First-principles data

formula, functional, remark, result
one Zn atom on free-standing pristine monolayer 1H-TaS2, r²SCAN+rVV10 on rev-vdW-DF2 geometries, "not checked against measurements; noisy, as this method makes the sheet falsely magnetic", activation energy for penetration of the sheet from the site where it lands 3.47 eV
"Pd adatom on a free-standing 1T-PtS2 monolayer with a nearest-neighbour S divacancy across the layer, one vacancy in the top and one in the bottom face", HSE06+rVV10 on r²SCAN+rVV10 geometries, not checked against measurements; the empty opening is metastable, activation energy for penetration of the sheet from the site where it lands 2.56 eV
Bi single atom + 2 V_Se2 (adjacent columns) in free-standing 1H-MoSe2 monolayer, rev-vdW-DF2 on r²SCAN+rVV10 geometries, not checked against measurements; leaving the opening costs more, activation energy for penetration of the sheet from the site where it lands 2.04 eV
single vanadium adatom on suspended monolayer InSe without defects, RPBE on r²SCAN+rVV10 geometries, "not checked against measurements; a trap on the path costs more to leave; the highest hop lies on one face, not in the crossing", activation energy for penetration of the sheet from the site where it lands 0.17 eV
one Al atom on free-standing monolayer 1H-MoS2 with a vacancy of one Mo and three of its S neighbours (cut from the upper face), r²SCAN+rVV10, not checked against measurements; the top is a crossing of two electronic states; leaving the opening costs more, "Eb(top→bottom) through the sheet, referenced to the landing site 0.47 eV; through-layer migration barrier for an atom landing on the lower face, relative to its landing site 0.00 eV"
"lone cobalt (Co) atom on free-standing pristine graphene, lattice stretched 4% in both in-plane directions", RPBE on r²SCAN+rVV10 geometries, not checked against measurements, activation energy for penetration of the sheet from the site where it lands 4.97 eV
one Sn atom on a free-standing pristine SnS2 monolayer with the octahedral 1T structure, RPBE on r²SCAN+rVV10 geometries, "not checked against measurements; may not be converged; the highest hop lies on one face, not in the crossing", activation energy for penetration of the sheet from the site where it lands 1.47 eV
single Pd atom on free-standing monolayer 1H-MoS2 doped with O at both S sites of one column, r²SCAN+rVV10, not checked against measurements, activation energy for penetration of the sheet from the site where it lands 5.07 eV
one Ir atom on free-standing monolayer 1H-WSe2 with one Se vacancy in the upper face, RPBE on r²SCAN+rVV10 geometries, "not checked against measurements; from below, a trap on the path costs more to leave", "Eb(top→bottom) through the sheet, referenced to the landing site 3.16 eV; through-layer migration barrier for an atom landing on the lower face, relative to its landing site 0.32 eV"
one Ru atom on free-standing pristine monolayer 1H-WSe2, HSE06+rVV10 on r²SCAN+rVV10 geometries, not checked against measurements; assumes that the spin changes freely, activation energy for penetration of the sheet from the site where it lands 1.77 eV
one iridium atom on an unsupported 1H-phase MoS2 monolayer with one sulfur vacancy on the upper side, RPBE on r²SCAN+rVV10 geometries, not checked against measurements, "Eb(top→bottom) through the sheet, referenced to the landing site 4.36 eV; through-layer migration barrier for an atom landing on the lower face, relative to its landing site 2.50 eV"
one K atom on free-standing graphene with a trivacancy, rev-vdW-DF2 on r²SCAN+rVV10 geometries, not checked against measurements, activation energy for penetration of the sheet from the site where it lands 4.33 eV
single nickel atom on free-standing graphene with a C monovacancy under a 2% biaxial tensile strain, HSE06+rVV10 on r²SCAN+rVV10 geometries, not checked against measurements; leaving the opening costs more, activation energy for penetration of the sheet from the site where it lands 1.72 eV
Cd (single atom) / free-standing 1L h-BN with one V_N, r²SCAN+rVV10, not checked against measurements, "Eb(top→bottom) through the sheet, referenced to the landing site 4.67 eV; through-layer migration barrier for an atom landing on the lower face, relative to its landing site 4.67 eV"
In adatom on free-standing O-doped 1H-TaS2 monolayer (one upper-face S replaced by O), RPBE on rev-vdW-DF2 geometries, not checked against measurements, "Eb(top→bottom) through the sheet, referenced to the landing site 4.91 eV; through-layer migration barrier for an atom landing on the lower face, relative to its landing site 4.94 eV"
one Mg atom on a free-standing pristine TiS2 monolayer with the octahedral 1T structure, r²SCAN+rVV10, not checked against measurements, activation energy for penetration of the sheet from the site where it lands 3.04 eV